{"formula": "CaCuSF", "sg": "P4/nmm, No. 129", "xc": "DFT (r2SCAN)", "electron DOS mass m_de [mₑ]": 0.40, "effective density of states for electrons at T = 300 K [cm⁻³]": 6.2e+18, "energy offset of the second conduction band from the first [eV]": 0.77, "m_h [mₑ]": 1.5, "m_dh* [mₑ]": 5.0, "effective valence band density of states (300 K) [cm⁻³]": 2.8e+20}
{"formula": "GdAuOSe", "sg": "Cmme, No. 67", "xc": "DFT (r2SCAN)", "electron DOS mass m_de [mₑ]": 1.4, "effective density of states for electrons at T = 300 K [cm⁻³]": 4.3e+19, "energy of the next same-spin conduction band above the lowest conduction band [eV]": 0.71, "m_h [mₑ]": 0.39, "m_dh* [mₑ]": 1.4, "effective valence band density of states (300 K) [cm⁻³]": 4.3e+19}
{"formula": "CsMnRhCl6", "sg": "P312", "xc": "r2SCAN+U+rVV10", "electron DOS mass m_de [mₑ]": 14, "effective density of states for electrons at T = 300 K [cm⁻³]": 1.3e+21, "energy of the next same-spin conduction band above the lowest conduction band [eV]": 0.01, "E_CBM(opposite spin) − E_CBM [eV]": 0.00, "m_h [mₑ]": 13, "m_dh* [mₑ]": 9.7}
{"formula": "rubidium manganese hydride (RbMnH3)", "sg": "P63/mmc, No. 194", "xc": "DFT (r2SCAN)", "electron DOS mass m_de [mₑ]": 1.1, "effective density of states for electrons at T = 300 K [cm⁻³]": 2.8e+19, "energy of the next same-spin conduction band above the lowest conduction band [eV]": 0.27, "m_h [mₑ]": 5.1, "m_dh* [mₑ]": 12, "effective valence band density of states (300 K) [cm⁻³]": 1e+21}
{"formula": "scandium telluride (Sc2Te3)", "sg": "P-1, No. 2", "xc": "r2SCAN+rVV10", "electron DOS mass m_de [mₑ]": 2.1, "effective density of states for electrons at T = 300 K [cm⁻³]": 7.8e+19, "energy offset of the second conduction band from the first [eV]": 0.03, "m_h [mₑ]": 0.32, "m_dh* [mₑ]": 0.46, "effective valence band density of states (300 K) [cm⁻³]": 7.9e+18}
{"formula": "cesium rubidium vanadium oxide (Cs3RbV2O7)", "sg": "C2/m, No. 12", "xc": "DFT (r2SCAN)", "electron DOS mass m_de [mₑ]": 9.7, "effective density of states for electrons at T = 300 K [cm⁻³]": 7.6e+20, "energy offset of the second conduction band from the first [eV]": 0.00, "m_h [mₑ]": 13, "m_dh* [mₑ]": 14, "effective valence band density of states (300 K) [cm⁻³]": 1.3e+21}
{"formula": "potassium cerium yttrium telluride (K2CeYTe4)", "sg": "P2/m, No. 10", "xc": "r2SCAN+rVV10", "electron DOS mass m_de [mₑ]": 14, "effective density of states for electrons at T = 300 K [cm⁻³]": 1.3e+21, "energy of the next same-spin conduction band above the lowest conduction band [eV]": 0.00, "m_dh* [mₑ]": 25, "effective valence band density of states (300 K) [cm⁻³]": 3.2e+21, "ΔE to next VB (same spin) [eV]": 0.75}
{"formula": "CdPdH2F8", "sg": "C2/m, No. 12", "xc": "r2SCAN+rVV10", "electron DOS mass m_de [mₑ]": 8.5, "effective density of states for electrons at T = 300 K [cm⁻³]": 6.3e+20, "energy offset of the second conduction band from the first [eV]": 0.26, "m_h [mₑ]": 5.2, "m_dh* [mₑ]": 6.8, "effective valence band density of states (300 K) [cm⁻³]": 4.4e+20}
{"formula": "Li2Pb9(P4O13)2(P2O7)2", "sg": "P-1, No. 2", "xc": "DFT (r2SCAN)", "electron DOS mass m_de [mₑ]": 1.2, "effective density of states for electrons at T = 300 K [cm⁻³]": 3.3e+19, "energy offset of the second conduction band from the first [eV]": 0.23, "m_h [mₑ]": 16, "m_dh* [mₑ]": 7.8, "effective valence band density of states (300 K) [cm⁻³]": 5.5e+20}
{"formula": "potassium yttrium zinc telluride (KYZnTe3)", "sg": "Cmcm, No. 63", "xc": "r2SCAN+rVV10", "electron DOS mass m_de [mₑ]": 0.78, "effective density of states for electrons at T = 300 K [cm⁻³]": 1.7e+19, "energy offset of the second conduction band from the first [eV]": 0.19, "m_h [mₑ]": 0.46, "m_dh* [mₑ]": 0.75, "effective valence band density of states (300 K) [cm⁻³]": 1.6e+19}
{"formula": "barium strontium tantalum oxide (Ba3SrTa2O9)", "sg": "P63/m, No. 176", "xc": "DFT (r2SCAN)", "electron DOS mass m_de [mₑ]": 1.8, "effective density of states for electrons at T = 300 K [cm⁻³]": 6e+19, "energy offset of the second conduction band from the first [eV]": 0.07, "m_h [mₑ]": 12, "m_dh* [mₑ]": 19, "effective valence band density of states (300 K) [cm⁻³]": 2.1e+21}
{"formula": "Li3PSe4", "sg": "P-43m, No. 215", "xc": "r2SCAN+rVV10", "electron DOS mass m_de [mₑ]": 0.69, "effective density of states for electrons at T = 300 K [cm⁻³]": 1.4e+19, "energy offset of the second conduction band from the first [eV]": 1.91, "m_h [mₑ]": 1.8, "m_dh* [mₑ]": 4.1, "effective valence band density of states (300 K) [cm⁻³]": 2.1e+20}
{"formula": "cesium tin sulfide (Cs2SnS14)", "sg": "P21/c, No. 14", "xc": "r2SCAN+rVV10", "electron DOS mass m_de [mₑ]": 2.0, "effective density of states for electrons at T = 300 K [cm⁻³]": 6.9e+19, "energy offset of the second conduction band from the first [eV]": 0.00, "m_h [mₑ]": 9.1, "m_dh* [mₑ]": 8.9, "effective valence band density of states (300 K) [cm⁻³]": 6.7e+20}
{"formula": "CsMnF4·2H2O", "sg": "C2/c", "xc": "r2SCAN+U", "electron DOS mass m_de [mₑ]": 15, "effective density of states for electrons at T = 300 K [cm⁻³]": 1.5e+21, "energy of the next same-spin conduction band above the lowest conduction band [eV]": 0.00, "E_CBM(opposite spin) − E_CBM [eV]": 1.97, "m_h [mₑ]": 16, "m_dh* [mₑ]": 8.1}
{"formula": "NbO2F", "sg": "Cc, No. 9", "xc": "DFT (r2SCAN)", "electron DOS mass m_de [mₑ]": 2.9, "effective density of states for electrons at T = 300 K [cm⁻³]": 1.2e+20, "energy offset of the second conduction band from the first [eV]": 0.36, "m_h [mₑ]": 2.5, "m_dh* [mₑ]": 9.1, "effective valence band density of states (300 K) [cm⁻³]": 6.9e+20}
{"formula": "GeB3", "sg": "Imma, No. 74", "xc": "DFT (r2SCAN)", "electron DOS mass m_de [mₑ]": 1.6, "effective density of states for electrons at T = 300 K [cm⁻³]": 4.9e+19, "energy offset of the second conduction band from the first [eV]": 0.41, "m_h [mₑ]": 0.95, "m_dh* [mₑ]": 2.1, "effective valence band density of states (300 K) [cm⁻³]": 7.4e+19}
{"formula": "Cs3CuCl5", "sg": "Ibam", "xc": "r2SCAN+rVV10", "electron DOS mass m_de [mₑ]": 13, "effective density of states for electrons at T = 300 K [cm⁻³]": 1.2e+21, "energy of the next same-spin conduction band above the lowest conduction band [eV]": 0.00, "E_CBM(opposite spin) − E_CBM [eV]": 4.35, "m_h [mₑ]": 5.7, "m_dh* [mₑ]": 3.7}
{"formula": "ordered HgGe0.5Si0.5P2", "sg": "I-4, No. 82", "xc": "DFT (r2SCAN)", "electron DOS mass m_de [mₑ]": 0.11, "effective density of states for electrons at T = 300 K [cm⁻³]": 9.6e+17, "energy offset of the second conduction band from the first [eV]": 0.41, "m_h [mₑ]": 0.35, "m_dh* [mₑ]": 0.38, "effective valence band density of states (300 K) [cm⁻³]": 6e+18}
{"formula": "potassium neodymium terbium telluride (K3NdTb2Te6)", "sg": "C2/m, No. 12", "xc": "r2SCAN+rVV10", "electron DOS mass m_de [mₑ]": 1.3, "effective density of states for electrons at T = 300 K [cm⁻³]": 3.8e+19, "energy offset of the second conduction band from the first [eV]": 0.23, "m_h [mₑ]": 0.53, "m_dh* [mₑ]": 1.0, "effective valence band density of states (300 K) [cm⁻³]": 2.5e+19}
{"formula": "RbRhIO6", "sg": "P312, No. 149", "xc": "DFT (r2SCAN)", "electron DOS mass m_de [mₑ]": 7.0, "effective density of states for electrons at T = 300 K [cm⁻³]": 4.6e+20, "energy of the next same-spin conduction band above the lowest conduction band [eV]": 2.03, "E_CBM(opposite spin) − E_CBM [eV]": 1.76, "m_h [mₑ]": 4.9, "m_dh* [mₑ]": 3.3}
{"formula": "silver copper vanadium telluride (Ag2CuVTe4)", "sg": "P-42m, No. 111", "xc": "r2SCAN+rVV10", "electron DOS mass m_de [mₑ]": 5.5, "effective density of states for electrons at T = 300 K [cm⁻³]": 3.2e+20, "energy offset of the second conduction band from the first [eV]": 0.03, "m_h [mₑ]": 0.56, "m_dh* [mₑ]": 0.80, "effective valence band density of states (300 K) [cm⁻³]": 1.8e+19}
{"formula": "Sr2SiSe2S2", "sg": "P21/m, No. 11", "xc": "r2SCAN+rVV10", "electron DOS mass m_de [mₑ]": 0.83, "effective density of states for electrons at T = 300 K [cm⁻³]": 1.9e+19, "energy offset of the second conduction band from the first [eV]": 0.31, "m_h [mₑ]": 0.81, "m_dh* [mₑ]": 0.94, "effective valence band density of states (300 K) [cm⁻³]": 2.3e+19}
{"formula": "sodium manganese scandium telluride (NaMnScTe3)", "sg": "Cmcm, No. 63", "xc": "r2SCAN+rVV10", "electron DOS mass m_de [mₑ]": 1.9, "effective density of states for electrons at T = 300 K [cm⁻³]": 6.5e+19, "energy of the next same-spin conduction band above the lowest conduction band [eV]": 0.00, "m_h [mₑ]": 1.0, "m_dh* [mₑ]": 2.3, "effective valence band density of states (300 K) [cm⁻³]": 9e+19}
{"formula": "K2MgSn2S6", "sg": "C2/m", "xc": "r2SCAN+rVV10", "electron DOS mass m_de [mₑ]": 1.6, "effective density of states for electrons at T = 300 K [cm⁻³]": 4.9e+19, "energy offset of the second conduction band from the first [eV]": 0.49, "m_h [mₑ]": 0.83, "m_dh* [mₑ]": 6.4, "effective valence band density of states (300 K) [cm⁻³]": 4e+20}
{"formula": "lithium manganese chromium fluoride (LiMnCr2F8)", "sg": "Cmm2, No. 35", "xc": "r2SCAN+U", "electron DOS mass m_de [mₑ]": 7.4, "effective density of states for electrons at T = 300 K [cm⁻³]": 5.1e+20, "energy of the next same-spin conduction band above the lowest conduction band [eV]": 0.00, "E_CBM(opposite spin) − E_CBM [eV]": 0.92, "m_h [mₑ]": 41, "m_dh* [mₑ]": 20}
{"formula": "Ba3(PO4)2", "sg": "R-3m", "xc": "DFT (r2SCAN)", "electron DOS mass m_de [mₑ]": 3.3, "effective density of states for electrons at T = 300 K [cm⁻³]": 1.5e+20, "energy offset of the second conduction band from the first [eV]": 0.00, "m_h [mₑ]": 3.1, "m_dh* [mₑ]": 5.0, "effective valence band density of states (300 K) [cm⁻³]": 2.8e+20}
{"formula": "DyTmO2(CN2)", "sg": "P3m1, No. 156", "xc": "DFT (r2SCAN)", "electron DOS mass m_de [mₑ]": 0.73, "effective density of states for electrons at T = 300 K [cm⁻³]": 1.6e+19, "energy offset of the second conduction band from the first [eV]": 1.20, "m_h [mₑ]": 2.9, "m_dh* [mₑ]": 7.9, "effective valence band density of states (300 K) [cm⁻³]": 5.6e+20}
{"formula": "HgZnCr2O8", "sg": "P-3m1", "xc": "DFT (r2SCAN)", "electron DOS mass m_de [mₑ]": 7.1, "effective density of states for electrons at T = 300 K [cm⁻³]": 4.7e+20, "energy offset of the second conduction band from the first [eV]": 0.57, "m_h [mₑ]": 2.3, "m_dh* [mₑ]": 3.8, "effective valence band density of states (300 K) [cm⁻³]": 1.9e+20}
{"formula": "rubidium potassium thulium fluoride (Rb2KTmF6)", "sg": "C2/m, No. 12", "xc": "DFT (r2SCAN)", "electron DOS mass m_de [mₑ]": 0.53, "effective density of states for electrons at T = 300 K [cm⁻³]": 9.8e+18, "energy offset of the second conduction band from the first [eV]": 2.38, "m_h [mₑ]": 17, "m_dh* [mₑ]": 12, "effective valence band density of states (300 K) [cm⁻³]": 1.1e+21}
{"formula": "Cs2TcICl5", "sg": "I4mm, No. 107", "xc": "r2SCAN+rVV10", "electron DOS mass m_de [mₑ]": 8.9, "effective density of states for electrons at T = 300 K [cm⁻³]": 6.6e+20, "energy of the next same-spin conduction band above the lowest conduction band [eV]": 0.00, "m_h [mₑ]": 2.3, "m_dh* [mₑ]": 3.4, "effective valence band density of states (300 K) [cm⁻³]": 1.6e+20}
{"formula": "sodium chromium titanium sulfide (Na2CrTi2S6)", "sg": "C2/m, No. 12", "xc": "DFT (r2SCAN)", "electron DOS mass m_de [mₑ]": 1.6, "effective density of states for electrons at T = 300 K [cm⁻³]": 5e+19, "energy of the next same-spin conduction band above the lowest conduction band [eV]": 0.13, "E_CBM(opposite spin) − E_CBM [eV]": 0.13, "m_h [mₑ]": 1.6, "m_dh* [mₑ]": 3.3}
{"formula": "strontium titanium vanadium oxide (Sr2TiVO6)", "sg": "C2/m, No. 12", "xc": "r2SCAN+U", "electron DOS mass m_de [mₑ]": 1.4, "effective density of states for electrons at T = 300 K [cm⁻³]": 4.1e+19, "energy of the next same-spin conduction band above the lowest conduction band [eV]": 0.00, "m_h [mₑ]": 3.8, "m_dh* [mₑ]": 4.5, "effective valence band density of states (300 K) [cm⁻³]": 2.4e+20}